DFT results

Q: What does DFT (LDA) give for MgRhB4 [Cmmm]?
A: The bulk modulus is 223 GPa.

Task: estimate the DFT (r2SCAN) result for YTiRuO6 [P312].
Answer: formation energy -2.64 eV per atom

Q: What does DFT (r2SCAN) give for InSnO2 [I4mm]?
A: The volume is 20.8 Å³ per atom.

Task: estimate the DFT (r2SCAN) result for Sr2SiO4 [Pnma].
Answer: lattice thermal conductivity in its best direction at 300 K by the Boltzmann equation in r2SCAN 4.39 W/(m K)

Task: estimate the hybrid DFT (HSE06) result for SrGe8O2 [P-3m1].
Answer: formation energy -0.78 eV per atom

Task: estimate the r²SCAN+rVV10 result for ordered Mg0.625Zn0.375Se2 [R-3].
Answer: bulk modulus 62 GPa

Task: estimate the DFT (r2SCAN) result for Sr4Ga6O12Te [I-43m].
Answer: volume 19.3 Å³ per atom

Task: estimate the DFT (r2SCAN) result for Be3Sn2P4Se [P1].
Answer: magnetic moment 0.00 μB per atom

Q: What does AMSET (on HSE06's bands) give for Mg5ZnSn6Sb12 [P1]?
A: The mobility of electrons in the photodiode is 6876.5 cm²/(V s) and the mobility of holes in the photodiode is 373.9 cm²/(V s).

Q: What does Boltzmann equation in r²SCAN+rVV10 give for Ag2InAlTe4 [I-4]?
A: The share of the lattice thermal conductivity that is tunnelling between modes at 300 K by the Boltzmann equation in r2SCAN is 5.28 %, the ratio of the best direction's lattice thermal conductivity to the worst's at 300 K by the Boltzmann equation in r2SCAN is 1.08, the lattice thermal conductivity in its worst direction at 300 K by the Boltzmann equation in r2SCAN is 1.38 W/(m K), the mean width of the phonons, as a share of their frequency, at 300 K by the Boltzmann equation in r2SCAN is 3.78 % and the mean lattice thermal conductivity at 300 K by the Boltzmann equation in r2SCAN is 1.45 W/(m K).

In the lab, Co (fcc, Fm-3m) shows a work function of 5 eV.
Task: estimate the DFT (r2SCAN) result for the (110) surface of Co [Fm-3m].
Answer: work function 4.55 eV

Q: What does DFT (r2SCAN) give for the (331) surface of MgAg6Cd [Fm-3m]?
A: The surface energy is 1.02 J/m².

Q: What does DFT (r2SCAN) give for Fe2Co7Al2B8 [Immm]?
A: The largest atomic moment is 1.90 μB, the magnetisation is 0.00 T, the size of the spin polarisation at Fermi level is 0.00 % and the lead of parallel spins over the best other order is -22 meV per magnetic atom.

Q: What does DFT (r2SCAN) give for delafossite CuRhO2?
A: The shear modulus is 49 GPa and the Young's modulus is 134 GPa.

Task: estimate the r²SCAN+rVV10 result for Bi6WO12 [R-3] (temperature: 300).
Answer: lattice thermal conductivity along c at 300 K by the Boltzmann equation in r2SCAN 2.49 W/(m K)

Task: estimate the DFT (r2SCAN) result for BiSbS3 [C2/m].
Answer: electronic permittivity by r2SCAN 10.55

Task: estimate the DFT (r2SCAN) result for Mo6O3Br8 [Pm-3m].
Answer: largest atomic moment 0.22 μB, magnetisation 0.05 T, size of the spin polarisation at Fermi level 100 % and lead of parallel spins over the best other order 39 meV per magnetic atom

Task: estimate the r²SCAN+DMFT at 600 K with a fixed double counting, paramagnetic result for ErScZr2Ru4 [P4/mmm] (double counting: fixed, kelvin: 600) (remark: 4f levels left out; 4f moments left out).
Answer: paramagnet's gap by DMFT 0.0 eV, mass enhancement by DMFT 1.05 and paramagnet's largest lasting local moment along one axis by DMFT 0.00 μB

Task: estimate the r²SCAN+U result for MgGeWO6 [P42nm] (temperature: 300).
Answer: lattice thermal conductivity in its best direction at 300 K by the Boltzmann equation in r2SCAN+U 12.28 W/(m K), mean lattice thermal conductivity with one isotope of each element at 300 K by the Boltzmann equation in r2SCAN+U 11.49 W/(m K), share of the heat-carrying phonons' scattering that is by four-phonon collisions at 300 K by the Boltzmann equation in r2SCAN+U 3.3 %, free path beyond which half of the heat is carried at 300 K by the Boltzmann equation in r2SCAN+U 55.9 nm, lattice thermal conductivity along a at 300 K by the Boltzmann equation in r2SCAN+U 12.28 W/(m K) and lattice thermal conductivity along b at 300 K by the Boltzmann equation in r2SCAN+U 12.28 W/(m K)

Task: estimate the Slack's formula on r²SCAN's elastic constants result for Al2Ge2O7 [P2/m].
Answer: lattice thermal conductivity at 300 K by Slack's formula 9.2 W/(m K)

Q: What does DFT (r2SCAN) give for FeNiB2 [Pmn21]?
A: The density is 7.13 g/cm³, the energy above competing phases is 18 meV/atom and the states at Fermi level is 0.34 per eV per atom.

Task: estimate the r²SCANh result for PrNdW2N6 [Pc].
Answer: formation energy -1.13 eV per atom

Task: estimate the DFT (r2SCAN) result for Lu3SiSe2 [P-3m1].
Answer: density 8.56 g/cm³, energy above competing phases 31 meV/atom, cohesive energy 5.31 eV/atom and states at Fermi level 0.26 per eV per atom

Q: What does Meep, on r²SCAN with the gap of HSE06 give for Ca5Bi3Ti3Ta5O28 [P1]?
A: The efficiency of a flat lens's zone at 365 nm is 73 %.